1. Hg2CuTm5 (I4/mcm): DFT-r2SCAN (remark: 4f moments left out) net moment 0.2 μB/atom
2. Al(OH)3 (P1): r2SCAN+D4 net moment 0.0 μB/atom
3. Co2MnCrO6(OH)2 (P1): DFT-r2SCAN net moment 0.0 μB/atom
4. SnRb2GeF6 (Pm): rev-vdW-DF2 net moment 0.0 μB/atom
5. Pd2KBr4Cl (Cc): r2SCAN+rVV10 net moment 0.0 μB/atom
6. TlVMo3S8 (R-3m): DFT-r2SCAN net moment 0.0 μB/atom
7. NpLi2Si2 (I4/mmm): DFT-PBE net moment 0.8 μB/atom
8. tetragonal RbCrF3 perovskite (I4/mcm): DFT-r2SCAN net moment 0.0 μB/atom
9. Sc2K2GeTe5 (R3m): r2SCAN+rVV10 net moment 0.0 μB/atom
10. HfCrKO4 (Pm): r2SCAN+U net moment 0.0 μB/atom
11. AsF5 (P63/mmc): r2SCAN+D4 net moment 0.0 μB/atom
12. Li2PtO2 (Immm): DFT-HSE06 net moment 0.0 μB/atom